First-principles data

With r²SCAN+rVV10, we obtain for Ag2Ga2SeTe3 in #5 a volume of 28.6 Å³ per atom.
With HSE06, we obtain for Ba2CuO6Te in #139 a formation energy of -1.85 eV per atom.
Calculations on BiC8Hf4Sc6 in #166 with r²SCAN yield a net magnetic moment of 0.00 μB per atom.
Calculations on BiOSr3 in #221 with r²SCAN+rVV10 yield a volume of 27.0 Å³ per atom.
Calculations on 2H-SnS2 in P-3m1 (start: r²SCAN, carriers: electrons) with G₀W₀@r²SCAN, with spin-orbit coupling where it matters, at 300 K yield a density-of-states mass of the electrons by G0W0 of 1.73 mₑ.
Calculations on Cu4AgAu3 in I4/mmm with r²SCAN yield a bulk modulus of 151 GPa.
With r²SCAN+rVV10, we obtain for BrFGa2La5Ni2PtSi3 in #160 (remark: the magnetic order is undecided) a largest atomic moment of 0.14 μB, a size of the spin polarisation at Fermi level of 24 % and a lead of parallel spins over the best other order of 0.0 meV per magnetic atom.
Calculations on Hf2Os10Sc5Ta3 in #139 with PBEsol yield a shear modulus of 122 GPa and a Young's modulus of 312 GPa.
Calculations on Ag4Ba2Se5 in #12 with r²SCAN+rVV10 yield a net magnetic moment of 0.00 μB per atom.
With r²SCAN, we obtain for calcium orthotellurate in #148 an electron self-trapping energy of 0.71 eV, a depth of the self-trapped electron's level of 2.20 eV and a self-trapping energy of an electron on a metal or metalloid of 0.71 eV.
With PBEsol, we obtain for Ge2Lu6PtSi8 in #25 (compare: mixture) a volume in PBEsol of 18.20 Å³ per atom and a formation energy in PBEsol of -0.754 eV per atom.
With r²SCAN, we obtain for sodium peroxide (111) in #142 a surface energy of 0.54 J/m².
With r²SCAN, we obtain for Au5Li3 (010) in #65 (slab: large) an adsorption energy of H by r2SCAN of -0.36 eV, an adsorption energy of S by r2SCAN of -2.03 eV and an adsorption energy of H less that of S by r2SCAN of 1.67 eV.
Calculations on the (001) surface of TiAuHg2 in P4/nmm with r²SCAN yield a surface energy of 0.38 J/m².
With r²SCAN, we obtain for La7N32Nb16 (001) in #6 (remark: on the LaN3 side of (001), next to N and Nb) a barrier to splitting gaseous H2 in r2SCAN of 0.19 eV, a transition-state energy for splitting H2 in r2SCAN of 0.19 eV and an energy of H2's fragments side by side in r2SCAN of -0.41 eV.
Calculations on InGaN2 in Pna21 with r²SCAN yield a volume of 13.3 Å³ per atom.